intermetallic MgScPdNi in F-43m; r2SCAN; lowest zone-center optical phonon frequency (negative if imaginary) 116.8 1/cm; λ 0.350; 300 K electron mean free path 7.899 nm
intermetallic Sc$_{3}$VRu$_{4}$ in P4/mmm; PBEsol; lowest zone-center optical phonon frequency (negative if imaginary) 69.95 1/cm; ab-plane electron-phonon resistivity at 300 K 6.611 micro-ohm cm; phonon contribution to the c-axis resistivity at 300 K 12.55 micro-ohm cm; λ 0.208; 300 K electron mean free path 16.16 nm
BiCs$_{2}$OF$_{5}$ in I4mm, keeping the Cs$_{2}$SbOF$_{5}$ lattice; r2SCAN; lowest zone-center optical phonon frequency (negative if imaginary) 43.90 1/cm; average electronic part of the relative permittivity 2.269; polarization-averaged long-wavelength refractive index 1.506; optical birefringence (extraordinary minus ordinary) 0.036
Pd4NiAu in P4/mmm; PBEsol; lowest zone-center optical phonon frequency (negative if imaginary) 67.17 1/cm
Ba4AuZn in P4/mmm, on the lattice of Ba4CuZn; PBEsol; lowest zone-center optical phonon frequency (negative if imaginary) 21.83 1/cm
CrB-type NbB, [001], [010] shear strain component = +1.5%; PET-OMAD-S (machine-learned potential); lowest zone-center optical phonon frequency (negative if imaginary) 199.9 1/cm
yttrium hafnium nitride YHf$_{2}$N$_{3}$ in P-3m1, [0001] axis strained uniaxially by +2%; HSE06; lowest zone-center optical phonon frequency (negative if imaginary) 99.76 1/cm
Cu$_{4}$Lu$_{4}$O$_{4}$SSe$_{3}$ in P4mm; r2SCAN; lowest zone-center optical phonon frequency (negative if imaginary) 42.79 1/cm